r²SCAN run on HgMgSi2As4(110) surface (#82) finished: surface energy = 0.63 J/m²